| compound | system | functional | remark | result |
|---|---|---|---|---|
| 2×2 adatom structure of clean Si(111) | reaction SiH4(g) → SiH3* + H* (dissociative adsorption; SiH3 goes to the Si rest atom and H to the Si adatom) at an adatom and the nearest rest atom (bare Si and bare Si), slab model with a 1.54 nm² lateral cell | transition-state theory on rev-vdW-DF2//r²SCAN+rVV10 | r2SCAN+rVV10 missed its lab check on barriers | log10 of the reaction rate per free site in s⁻¹ from the gas at 1 Torr and 400 °C -0.3; log10 of the reaction rate per free site in s⁻¹ from the gas at 1 Torr and 600 °C 0.6; log10 of the reaction rate per free site in s⁻¹ from the gas at 1 Torr and 800 °C 1.3; log10 of the reaction rate per free site in s⁻¹ from the gas at 1 Torr and 1000 °C 1.7; log10 of the rate constant in s⁻¹ from the adsorbed state at 400 °C 6.0; log10 of the rate constant in s⁻¹ from the adsorbed state at 600 °C 7.2 |
| α-quartz SiO2(0001) with a geminal silanol density of 9.7 nm⁻² | etch step (*O)2SiF2 + CF2(g) → (*O)SiF2-CF2-*O (CF2 inserting into the Si-O back bond), simulation box with 1.44 nm² in-plane area | transition-state theory on r²SCAN+rVV10 | this method missed its lab check on barriers; a higher saddle may lie on the way | log10 of the reaction rate per free site in s⁻¹ from the gas phase at 1 Torr and 25 °C -11.0; log10 of the reaction rate per free site in s⁻¹ from the gas phase at 1 Torr and 250 °C -6.2; log10 of the reaction rate per free site in s⁻¹ from the gas phase at 1 Torr and 600 °C -3.5; log10 of the rate constant in s⁻¹ for reaction from the adsorbed state at 25 °C -7.8; log10 of the rate constant in s⁻¹ for reaction from the adsorbed state at 250 °C 0.1; log10 of the rate constant in s⁻¹ for reaction from the adsorbed state at 600 °C 4.3 |